Crystal & Case & Theory & Remark & in-plane IR intensity per cell (x + y) [km/mol] \\
\hline
Si(100)-(2×1), with one H on each dimer atom & band of the Si-H stretch of SiH bonded to three Si (one mode per cell) at the reacting site before the step Si-H* + HfCl4 → Si-Cl* + HfHCl3, 1.2 nm² cell & DFT (PBEsol) & not checked against measurements; rough, from few k-points & 19 \\